Computed values

DFT (PBEsol) gives V₂Ca₃O₈ (No. 12) a hole conductivity effective mass (directional harmonic mean) of 2.200 m0.
hybrid DFT (HSE06) gives a (001)-oriented surface of cotunnite-type MnF₂ (No. 62) (3.4 Å film) (remark: not the ground state) a computed bandgap energy of 4.76 eV. In experiments on bulk MnF2 (rutile, P42/mnm), the band gap is 9.0 eV.